DFT results

## orthorhombic LuAgSe2 (P2_12_12_1, #19)
GGA-PBEsol results
electron effective mass m*: 0.58 m₀

## trigonal ordered Hf0.5Ti0.5SeTe (P3m1, #156), -0.5% (0001) biaxial strain
r²SCAN+D3(BJ) results
remark: doubtful
electronic density of states near the Fermi level (within about 0.2 eV): 0.223 states/eV per atom